When GeRhRuV in I-4m2, #119 is calculated with DFT (r2SCAN), the average Bader volume per V atom is 9.3 Å³, the average Bader volume per Ru atom is 16.0 Å³, the average Bader volume per Rh atom is 15.8 Å³ and the average Bader volume per Ge atom is 13.2 Å³.
When AsCd₄Cu₇ in Pnnm, #58 is calculated with DFT (r2SCAN), the average Bader volume per Cu atom is 12.9 Å³, the average Bader volume per Cd atom is 17.2 Å³ and the average Bader volume per As atom is 18.4 Å³.
We ran DFT (r2SCAN) on Ga₃N₃Ta₂V₄ in C2/c, #15 and found that its average Bader volume per Ta atom is 14.0 Å³, its average Bader volume per V atom is 9.6 Å³, its average Bader volume per Ga atom is 17.5 Å³ and its average Bader volume per N atom is 9.8 Å³.
When Ra2MgPuO6 in Fm-3m is calculated with r²SCAN+U, the average Bader volume per Ra atom is 24.9 Å³, the average Bader volume per Mg atom is 5.0 Å³, the average Bader volume per Pu atom is 13.3 Å³ and the average Bader volume per O atom is 13.9 Å³.
When Ga₅Rh₆Zn in Cmmm, #65 is calculated with DFT (r2SCAN), the average Bader volume per Rh atom is 16.2 Å³, the average Bader volume per Zn atom is 10.3 Å³ and the average Bader volume per Ga atom is 10.7 Å³.
When CaCu₆In₆ in Immm, #71 is calculated with DFT (r2SCAN), the average Bader volume per Ca atom is 13.7 Å³, the average Bader volume per Cu atom is 14.9 Å³ and the average Bader volume per In atom is 20.8 Å³.
We ran DFT (r2SCAN) on double perovskite Ba₂CaO₆Os and found that its average Bader volume per Ba atom is 22.9 Å³, its average Bader volume per Ca atom is 10.6 Å³, its average Bader volume per Os atom is 9.7 Å³ and its average Bader volume per O atom is 13.4 Å³.
We ran DFT (r2SCAN) on Tb(HCO2)3 in R3m and found that its average Bader volume per Tb atom is 13.7 Å³, its average Bader volume per H atom is 4.2 Å³, its average Bader volume per C atom is 5.7 Å³ and its average Bader volume per O atom is 13.3 Å³.